DFT results

1. orthorhombic NaCuSnTeSe (space group #62): r²SCAN calculated density 5.36 g/cc, formation energy ΔEcp relative to the most competing phases 64 meV/atom, atomization energy per atom 3.12 eV atom⁻¹
2. rhombohedral CaMn(BO3)2 (space group #148): r²SCAN calculated density 3.53 g/cc, formation energy ΔEcp relative to the most competing phases 17 meV/atom, atomization energy per atom 6.11 eV atom⁻¹
3. tetragonal YCo2Si2 (space group #139): r²SCAN calculated density 6.06 g/cc, formation energy ΔEcp relative to the most competing phases -97 meV/atom, atomization energy per atom 5.33 eV atom⁻¹, electronic density of states at the Fermi level N(EF) 0.43 per eV per atom
4. trigonal BiRh2Te3 (space group #164): r2SCAN+D4 calculated density 9.00 g/cc, formation energy ΔEcp relative to the most competing phases 60 meV/atom, electronic density of states at the Fermi level N(EF) 0.18 per eV per atom
5. orthorhombic Tl8RuP7O16F16 (space group #38): r2SCAN+rVV10 calculated density 5.35 g/cc, formation energy ΔEcp relative to the most competing phases 89 meV/atom, atomization energy per atom 4.46 eV atom⁻¹
6. hexagonal barium metatitanate: r²SCAN calculated density 5.86 g/cc, formation energy ΔEcp relative to the most competing phases 8 meV/atom, atomization energy per atom 6.44 eV atom⁻¹ [experiment: density = 5.806 g/cm³ (hexagonal)]
7. trigonal V9CoAl2 (space group #165): r²SCAN calculated density 5.99 g/cc, formation energy ΔEcp relative to the most competing phases 83 meV/atom, atomization energy per atom 4.65 eV atom⁻¹, electronic density of states at the Fermi level N(EF) 1.26 per eV per atom
8. tetragonal Mg24Zn4CrV3O32 (space group #139): r2SCAN+U calculated density 4.26 g/cc, formation energy ΔEcp relative to the most competing phases 68 meV/atom
9. monoclinic AgMg23Cd7InO32 (space group #8): r2SCANh calculated density 4.21 g/cc
10. orthorhombic KCuSc2Se4 (space group #63): r²SCAN calculated density 4.58 g/cc, formation energy ΔEcp relative to the most competing phases 12 meV/atom, atomization energy per atom 4.44 eV atom⁻¹
11. tetragonal YPd5Si (space group #123): r²SCAN calculated density 9.44 g/cc, formation energy ΔEcp relative to the most competing phases -5 meV/atom, atomization energy per atom 5.02 eV atom⁻¹, electronic density of states at the Fermi level N(EF) 0.14 per eV per atom
12. orthorhombic Bi2Se2S (space group #62): r2SCAN+rVV10 calculated density 7.47 g/cc, formation energy ΔEcp relative to the most competing phases 9 meV/atom, atomization energy per atom 3.15 eV atom⁻¹
13. monoclinic tungsten(IV) telluride (space group #12): r2SCAN+rVV10 calculated density 9.17 g/cc, formation energy ΔEcp relative to the most competing phases -69 meV/atom, atomization energy per atom 4.55 eV atom⁻¹, electronic density of states at the Fermi level N(EF) 0.15 per eV per atom [experiment: WTe2 (orthorhombic, Pmn21): density = 9.43 g/cm³ (298 K)]
14. AlTi3O8 (space group P-1): r2SCAN+U calculated density 3.71 g/cc, formation energy ΔEcp relative to the most competing phases 111 meV/atom
15. Mn40Fe15B (space group P1): r²SCAN calculated density 6.81 g/cc, formation energy ΔEcp relative to the most competing phases 112 meV/atom, atomization energy per atom 3.57 eV atom⁻¹, electronic density of states at the Fermi level N(EF) 0.58 per eV per atom
16. RhSnCl5 (space group P21): r²SCAN calculated density 3.17 g/cc, formation energy ΔEcp relative to the most competing phases -3 meV/atom, atomization energy per atom 3.17 eV atom⁻¹
17. Cu28Be3Ge5 (space group P31m): LDA calculated density 8.96 g/cc, electronic density of states at the Fermi level N(EF) 0.27 per eV per atom
18. rhombohedral Ce6SiO12 (space group #148): r²SCAN calculated density 6.50 g/cc, formation energy ΔEcp relative to the most competing phases 125 meV/atom, atomization energy per atom 6.84 eV atom⁻¹, electronic density of states at the Fermi level N(EF) 1.27 per eV per atom
19. tetragonal Ta3Te2 (space group #139): r2SCAN+rVV10 calculated density 11.86 g/cc, atomization energy per atom 6.29 eV atom⁻¹, electronic density of states at the Fermi level N(EF) 0.454 per eV per atom
20. rhombohedral Sc2Hf2B7H (space group #166): r²SCAN calculated density 7.40 g/cc, formation energy ΔEcp relative to the most competing phases 25 meV/atom, atomization energy per atom 6.50 eV atom⁻¹, electronic density of states at the Fermi level N(EF) 0.23 per eV per atom
21. monoclinic K2V(PO4)2 (space group #12): r2SCAN+U calculated density 2.86 g/cc
22. CrTa16Mo7O48 (space group P-1): r2SCAN+U calculated density 8.49 g/cc, formation energy ΔEcp relative to the most competing phases 136 meV/atom
23. monoclinic KTlGa2S4 (space group #15): r2SCAN+rVV10 calculated density 4.33 g/cc, formation energy ΔEcp relative to the most competing phases -3 meV/atom, atomization energy per atom 3.72 eV atom⁻¹
24. hexagonal Fe3Ni9Zn2P7 (space group #174): r²SCAN calculated density 7.11 g/cc, formation energy ΔEcp relative to the most competing phases 83 meV/atom, atomization energy per atom 4.31 eV atom⁻¹, electronic density of states at the Fermi level N(EF) 0.47 per eV per atom
25. orthorhombic Hf3Si2As4 (space group #59): r²SCAN calculated density 9.18 g/cc, formation energy ΔEcp relative to the most competing phases 5 meV/atom, atomization energy per atom 5.22 eV atom⁻¹, electronic density of states at the Fermi level N(EF) 0.26 per eV per atom
26. tetragonal Fe2MoO6 (space group #136): r2SCAN+U calculated density 5.26 g/cc, formation energy ΔEcp relative to the most competing phases 43 meV/atom
27. monoclinic Sc3ThZrCN4 (space group #12): r²SCAN calculated density 6.64 g/cc, formation energy ΔEcp relative to the most competing phases 100 meV/atom, atomization energy per atom 6.80 eV atom⁻¹, electronic density of states at the Fermi level N(EF) 0.14 per eV per atom
28. triclinic SrCa2Pb4S7 (space group #1): r2SCAN+rVV10 calculated density 5.67 g/cc, formation energy ΔEcp relative to the most competing phases 16 meV/atom, atomization energy per atom 4.30 eV atom⁻¹
29. monoclinic CuBe2AlS4 (space group #7): r²SCAN calculated density 3.01 g/cc, formation energy ΔEcp relative to the most competing phases 21 meV/atom, atomization energy per atom 4.44 eV atom⁻¹
30. orthorhombic Ba2BiAlS5 (space group #62): r2SCAN+rVV10 calculated density 4.61 g/cc, formation energy ΔEcp relative to the most competing phases -21 meV/atom, atomization energy per atom 4.57 eV atom⁻¹
31. triclinic La8Ta7SiO31F (space group #1): r2SCANh calculated density 7.54 g/cc, formation energy ΔEcp relative to the most competing phases 38 meV/atom
32. BaAg3Al2 (space group Cmcm): r²SCAN calculated density 6.36 g/cc, formation energy ΔEcp relative to the most competing phases -15 meV/atom, atomization energy per atom 3.26 eV atom⁻¹, electronic density of states at the Fermi level N(EF) 0.45 per eV per atom